First-principles data

SCAN+rVV10 predicts that V2RhCo (space group P4/mmm) (remark: doubtful: it includes the strain energy of another functional's geometry) has a heat of formation of -0.26 eV per atom.

SOGGA11 gives AgAuI4 (space group C2/m) (remark: doubtful: it includes the strain energy of another functional's geometry) a heat of formation of 0.06 eV per atom.

HSE gives LuOH (space group F-43m) (remark: doubtful: it includes the strain energy of another functional's geometry) a heat of formation of -2.38 eV per atom.

GGA-PBEsol predicts that CaVMnP2 (space group I-4m2) has a heat of formation of -0.84 eV per atom.

r²SCAN gives Au6Cu2Zn (space group Fmmm) a heat of formation of -0.09 eV per atom.

PET-OMat-S (machine-learned potential) gives TiSn2 (space group Fddd) a heat of formation of -0.26 eV per atom.

SCAN+rVV10 gives C6Cl3F3 (space group C2/c) (remark: doubtful: it includes the strain energy of another functional's geometry) a heat of formation of -0.57 eV per atom.

WC gives LuS2 (space group C2/m) a heat of formation of -1.73 eV per atom.

HSE gives Ti5Ir6Cu (space group Immm) a heat of formation of -0.94 eV per atom.

r2SCAN+rVV10 predicts that WSn3S2Se6 (space group P3m1) has a heat of formation of -0.23 eV per atom.

PET-OMat-S (machine-learned potential) predicts that Pt8GaGe2 (space group Immm) has a heat of formation of -0.34 eV per atom.

GGA-PBEsol gives CaInGaTe4 (space group I-4) a heat of formation of -0.59 eV per atom.

r²SCAN gives Mg6Zn4Se2TeS7 (space group Pm) a heat of formation of -1.23 eV per atom.

r²SCAN gives Gd2Cu2In (space group P4/mbm) a heat of formation of -0.39 eV per atom.

HSE predicts that Li3AuZn (space group C2/c) has a heat of formation of -0.33 eV per atom.

GGA-PBEsol gives Fe3Pd5 (space group Cmmm) (ferromagnetic) a heat of formation of -0.07 eV per atom.

r²SCAN predicts that Sn2Pb6Se6TeS (space group Imm2) has a heat of formation of -0.58 eV per atom.

MS0 predicts that Nb3CrAl2Ge2 (space group P3m1) (remark: not the ground state; doubtful) has a heat of formation of -0.10 eV per atom.

HSE predicts that Mg3Pd4Hg2 (space group P-3m1) has a heat of formation of -0.62 eV per atom.

AM05 gives Hf3MoC3N (space group Amm2) (remark: doubtful: it includes the strain energy of another functional's geometry) a heat of formation of -1.04 eV per atom.

HSE predicts that Ti2WAl (space group P4/mmm) has a heat of formation of -0.31 eV per atom.

HSE gives InAl3N3P (space group Cm) a heat of formation of -0.66 eV per atom.

DFT-LDA gives BaLi2GeS4 (space group P-421m) (remark: doubtful: it includes the strain energy of another functional's geometry) a heat of formation of -1.08 eV per atom.

PET-OMat-S (machine-learned potential) gives Zr2RuCo (space group R-3m) (remark: not the ground state) a heat of formation of -0.46 eV per atom.